oxygen vacancy with N added, close to the interface between Al₂O₃ and As-terminated In₀.₅Ga₀.₅As(001), depth 1.0 Å into a-Al₂O₃ above interface 1, the upper In₀.₅Ga₀.₅As(001) face with As termination by DFT-HSE06 (remark: one site in one model; shallow levels aren't counted) -> stable charge across the gap of In0.5Ga0.5As -1 e